Simulation summary

When H at a vacancy trap on the Nb sublattice of NbC (niobium(IV) carbide) (Fm-3m) (H next to 1 C) is calculated with RPBE on rescaled r2SCAN geometries (remark: not checked against measurements), the ZPE-uncorrected E_bind(H_i–vacancy) with attraction taken as positive is 1.88 eV and the trapping energy of interstitial hydrogen at the vacancy (positive if trapping is favourable, including r2SCAN zero-point energy) is 1.92 eV.
When H trapped at a vacancy of Zr in ZrC (Fm-3m) (H next to 5 Zr, host C displaced off the lattice sites) is calculated with r2SCAN+rVV10 on rescaled r2SCAN geometries (remark: not checked against measurements; the lone vacancy reconstructs, with host C displaced off the lattice sites), the ZPE-uncorrected E_bind(H_i–vacancy) with attraction taken as positive is 1.77 eV and the trapping energy of interstitial hydrogen at the vacancy (positive if trapping is favourable, including r2SCAN zero-point energy) is 1.92 eV.
We ran r2SCAN+rVV10 on rescaled r2SCAN geometries on H at a vacancy trap on the Ta sublattice of Ta2N (tantalum heminitride) (P-31m) (H next to 3 Ta and 1 N) (remark: not checked against measurements) and found that its ZPE-uncorrected E_bind(H_i–vacancy) with attraction taken as positive is 0.73 eV and its trapping energy of interstitial hydrogen at the vacancy (positive if trapping is favourable, including r2SCAN zero-point energy) is 0.66 eV.
We ran r2SCAN+rVV10 on rescaled r2SCAN geometries on H at a vacancy trap on the C sublattice of W2C (tungsten semicarbide) (P-31m) (the lowest of the inequivalent C sites, H next to 6 W) (remark: not checked against measurements) and found that its ZPE-uncorrected E_bind(H_i–vacancy) with attraction taken as positive is 0.50 eV and its trapping energy of interstitial hydrogen at the vacancy (positive if trapping is favourable, including r2SCAN zero-point energy) is 0.45 eV.
When H at a vacancy trap on the Si sublattice of VSi2 (vanadium disilicide) (P6_222) (H next to 2 V and 1 Si) is calculated with RPBE on rescaled r2SCAN geometries (remark: not checked against measurements), the ZPE-uncorrected E_bind(H_i–vacancy) with attraction taken as positive is 0.93 eV and the trapping energy of interstitial hydrogen at the vacancy (positive if trapping is favourable, including r2SCAN zero-point energy) is 0.99 eV.
When H trapped at a vacancy of Al in Ni2Al3 (P-3m1) (the lowest of the inequivalent Al sites, H next to 1 Ni) is calculated with RPBE on rescaled r2SCAN geometries (remark: not checked against measurements; includes the vacancy's move to another kind of site), the ZPE-uncorrected E_bind(H_i–vacancy) with attraction taken as positive is 0.65 eV and the trapping energy of interstitial hydrogen at the vacancy (positive if trapping is favourable, including r2SCAN zero-point energy) is 0.69 eV.
We ran r2SCAN+rVV10 on rescaled r2SCAN geometries on H at a vacancy trap on the P sublattice of MoP (molybdenum monophosphide) (P-6m2) (H next to 3 Mo and 1 P) (remark: not checked against measurements) and found that its ZPE-uncorrected E_bind(H_i–vacancy) with attraction taken as positive is 0.82 eV and its trapping energy of interstitial hydrogen at the vacancy (positive if trapping is favourable, including r2SCAN zero-point energy) is 0.90 eV.
When H trapped at a vacancy of Al in ScAl (Pm-3m) (H next to 1 Al and 4 Sc) is calculated with PBEsol on rescaled r2SCAN geometries (remark: not checked against measurements), the ZPE-uncorrected E_bind(H_i–vacancy) with attraction taken as positive is 0.61 eV and the trapping energy of interstitial hydrogen at the vacancy (positive if trapping is favourable, including r2SCAN zero-point energy) is 0.59 eV.
We ran PBEsol on rescaled r2SCAN geometries on H trapped at a vacancy in Ta (Im-3m) (H next to 5 Ta) and found that its ZPE-uncorrected E_bind(H_i–vacancy) with attraction taken as positive is 0.35 eV and its trapping energy of interstitial hydrogen at the vacancy (positive if trapping is favourable, including r2SCAN zero-point energy) is 0.44 eV.
When H trapped at a vacancy of C in Ti2CN (I41/amd) (H next to 6 Ti, one N atom moved from its own site to a site of C) is calculated with PBEsol on rescaled r2SCAN geometries (remark: not checked against measurements; the lone vacancy reconstructs, with one N atom moved from its own site to a site of C), the ZPE-uncorrected E_bind(H_i–vacancy) with attraction taken as positive is 2.09 eV and the trapping energy of interstitial hydrogen at the vacancy (positive if trapping is favourable, including r2SCAN zero-point energy) is 2.25 eV.
When H at a vacancy trap on the C sublattice of HfC (hafnium monocarbide) (Fm-3m) (H next to 6 Hf) is calculated with r2SCAN (remark: not checked against measurements), the ZPE-uncorrected E_bind(H_i–vacancy) with attraction taken as positive is 1.73 eV and the interstitial H–vacancy binding energy including zero-point energy (positive = attractive) is 1.90 eV.
We ran r2SCAN on H at a vacancy trap on the Si sublattice of IrSi (iridium monosilicide) (Pnma) (H next to 2 Ir) (remark: not checked against measurements) and found that its ZPE-uncorrected E_bind(H_i–vacancy) with attraction taken as positive is 1.18 eV and its interstitial H–vacancy binding energy including zero-point energy (positive = attractive) is 1.13 eV.